Computed values

At the HSE level, hydrogen interstitial close to the amorphous Al2O3/amorphous SiO2 interface (depth of 1.5 Å in amorphous Al2O3 from interface 1, 1 O neighbor(s) in charge state +1, 2 Al neighbor(s) in charge state -1) (remark: one site in one model; its depth differs with its charge; this method missed its lab check) shows a defect level (+1/-1) above EV of a-Al2O3 of 3.81 eV, an Ec − E(+1/-1), amorphous Al2O3 of 1.63 eV, a defect level (+1/-1) above EV of a-SiO2 of 4.33 eV and an Ec − E(+1/-1), amorphous SiO2 of 3.15 eV.